{"formula": "ZnIn2GeN4(001) surface", "sg": "I-42m, #121", "xc": "r2SCAN meta-GGA", "remark": "may be polar", "E_surf [J m-2]": 2.24}
{"formula": "Co2Pd3(0001) surface", "sg": "R-3m, #166", "xc": "r2SCAN meta-GGA", "E_surf [J m-2]": 1.37}
{"formula": "CaPtSi(111) surface", "sg": "P213, #198", "xc": "r2SCAN meta-GGA", "E_surf [J m-2]": 1.33}
{"formula": "UCl4F(210) surface", "sg": "I4/m, #87", "xc": "r2SCAN+rVV10", "E_surf [J m-2]": 0.11}
{"formula": "Mn3Co4Ga(110) surface", "sg": "I4/mmm, #139", "xc": "r2SCAN meta-GGA", "E_surf [J m-2]": 2.08}
{"formula": "CaCuSn3(101) surface", "sg": "I4mm, #107", "xc": "r2SCAN meta-GGA", "E_surf [J m-2]": 0.49}
{"formula": "Mn2Fe5Al(116) surface", "sg": "I4/mmm, #139", "xc": "r2SCAN meta-GGA", "E_surf [J m-2]": 2.36}
{"formula": "Zr4TaAl3(111) surface", "sg": "I4/mcm, #140", "xc": "r2SCAN meta-GGA", "E_surf [J m-2]": 1.98}
{"formula": "LiMg14AlO16(100) surface", "sg": "Pmmm, #47", "xc": "r2SCAN meta-GGA", "E_surf [J m-2]": 1.05}
{"formula": "V6PdGa(321) surface", "sg": "Pm-3, #200", "xc": "r2SCAN meta-GGA", "E_surf [J m-2]": 2.42}
{"formula": "Pt5Si2", "sg": "C2/c", "case": "(11-2) surface", "xc": "r2SCAN meta-GGA", "E_surf [J m-2]": 1.36}
{"formula": "RbYBr4(100) surface", "sg": "C2/c, #15", "xc": "r2SCAN+rVV10", "E_surf [J m-2]": 0.10}
{"formula": "CuHg8Cd3Te12(01-1) surface", "sg": "P1, #1", "xc": "r2SCAN+rVV10", "E_surf [J m-2]": 0.35}
{"formula": "Zr3As(210) surface", "sg": "P42/n, #86", "xc": "r2SCAN meta-GGA", "E_surf [J m-2]": 1.78}
{"formula": "ScPS4(010) surface", "sg": "P-1, #2", "xc": "r2SCAN+rVV10", "E_surf [J m-2]": 0.18}
{"formula": "HoAu3(100) surface", "sg": "Pmmn, #59", "xc": "r2SCAN meta-GGA", "E_surf [J m-2]": 1.06}
{"formula": "Sr3Al2P4(100) surface", "sg": "C2/c, #15", "xc": "r2SCAN+rVV10", "E_surf [J m-2]": 0.80}
{"formula": "PbInO2(0001) surface", "sg": "R-3m, #166", "xc": "DFT-LDA", "E_surf [J m-2]": 0.58}
{"formula": "Y6C2N(100) surface", "sg": "C2/m, #12", "xc": "r2SCAN+D4", "E_surf [J m-2]": 1.08}
{"formula": "Ta2CrB2", "sg": "P4/mbm", "case": "(110) surface, no spin", "xc": "r2SCAN+rVV10", "E_surf [J m-2]": 4.30}
{"formula": "Hf3ZrN2(201) surface", "sg": "Pm, #6", "xc": "r2SCAN meta-GGA", "E_surf [J m-2]": 2.29}
{"formula": "Ho3RhO6(21-34) surface", "sg": "R-3, #148", "xc": "r2SCAN meta-GGA", "E_surf [J m-2]": 1.48}
{"formula": "SrCaYBiO6(001) surface", "sg": "P-1, #2", "xc": "r2SCAN meta-GGA", "E_surf [J m-2]": 1.11}
{"formula": "Sc3HgS(111) surface", "sg": "Pnma, #62", "xc": "r2SCAN+rVV10", "E_surf [J m-2]": 1.42}
{"formula": "Pb5Bi2Te8", "sg": "P-3m1", "case": "(0001) surface", "xc": "r2SCAN+rVV10", "E_surf [J m-2]": 0.15}
{"formula": "Ti2GaN(10-10) surface", "sg": "P63/mmc, #194", "xc": "r2SCAN meta-GGA", "E_surf [J m-2]": 1.76}
{"formula": "SrCu2Ga(10-14) surface", "sg": "R-3m, #166", "xc": "DFT (PBEsol)", "E_surf [J m-2]": 0.95}
{"formula": "CdBiSb(101) surface", "sg": "P1, #1", "xc": "RPBE", "E_surf [J m-2]": 0.17}
{"formula": "Zr6Sb2N(111) surface", "sg": "C2/m, #12", "xc": "r2SCAN meta-GGA", "E_surf [J m-2]": 1.71}
{"formula": "Gd3GaO(211) surface", "sg": "Pm-3m, #221", "xc": "r2SCAN+rVV10", "E_surf [J m-2]": 1.34}
{"formula": "orthorhombic NaTaO3(001) surface", "sg": "Pnma, #62", "case": "alternate slab termination", "xc": "r2SCAN meta-GGA", "remark": "may be polar", "E_surf [J m-2]": 1.79}
{"formula": "TiCuGa2(111) surface", "sg": "P4/mmm, #123", "xc": "r2SCAN meta-GGA", "E_surf [J m-2]": 1.67}